DFT results

Within r2SCAN+rVV10, a shorted capacitor of wurtzite AlN (0001) between O-ended RuO2(101) electrodes (8 cation planes thick, rutile RuO2 strained to fit the film, single domain, polarized from bottom to top, with one N moved from the film's outermost layer into the electrode at the top interface, one per 50 Å², neutral cell) (remark: not checked against measurements; an electrode reconstructed) is found to have a N transfer energy from the film into the electrode of 6.68 eV, a defect-to-bottom-electrode electron transfer (Bader, electrode atoms only) of 0.02, a Bader electron transfer ΔN (defect → top-electrode atoms) of 0.32, a moved-N Bader charge of -0.20 e and a distance the moved N sits past the electrode's first metal plane of 0.91 Å.